{"compound": "polar o-Hf0.5Zr0.5O2 co-doped with cation-site La (12.5%) and anion-site F (6.25%)", "system": "at zero stress, single quasirandom Hf14Zr14La4O60F4 supercell without domain walls, tensor axes: 1 long axis, 3 along P (P = 0 in fluorite)", "method": "hybrid DFT (HSE06)", "remark": "not checked against measurements", "e33 [C/m2]": -1.35, "e31 [C/m2]": -2.23, "e32 [C/m2]": -1.29, "e15 [C/m2]": -0.34, "e24 [C/m2]": 0.52}
{"compound": "Hf0.5Zr0.5O2 (polar orthorhombic, No. 29) doped with La and W on 6.25% and 3.12% of the cation sites respectively", "system": "at zero stress, single quasirandom Zr15Hf14La2WO64 supercell without domain walls, tensor axes: 1 long axis, 3 along P (P = 0 in fluorite)", "method": "DFT (PBEsol)", "remark": "not checked against measurements", "e33 [C/m2]": -1.62, "e31 [C/m2]": -1.97, "e32 [C/m2]": -1.62, "e15 [C/m2]": -0.28, "e24 [C/m2]": 0.69}
{"compound": "HfO2 (polar orthorhombic, No. 29) doped with Y and P on 3.12% and 3.12% of the cation sites respectively", "system": "at zero stress, single quasirandom Hf30YPO64 supercell without domain walls, tensor axes: 1 long axis, 3 along P (P = 0 in fluorite)", "method": "DFT (r2SCAN)", "remark": "not checked against measurements", "e33 [C/m2]": -1.14, "e31 [C/m2]": -1.97, "e32 [C/m2]": -1.50, "e15 [C/m2]": -0.27, "e24 [C/m2]": 0.61}
{"compound": "wurtzite AlN co-doped with In (8.33% of cation sites) and Gd (8.33% of cation sites)", "system": "0 GPa, Al40In4Gd4N48 quasirandom supercell, single configuration, one polar domain", "method": "r²SCAN+rVV10", "remark": "not checked against measurements", "e33 [C/m2]": 1.48, "e31 [C/m2]": -0.60, "e15 [C/m2]": -0.38, "e31,f [C/m2]": -1.10}